Computed values

RPBE//rev-vdW-DF2 predicts that the reaction Al(N(CH3)2)(acac)* → Al(acac)* + N(CH3)2* on Al/Cu-terminated θ-CuAl2(101) (acac: acetylacetonate) (remark: the top lies below the separated reactants or products) has an intrinsic activation energy of the surface step, from the adsorbed reactant of 0.28 eV.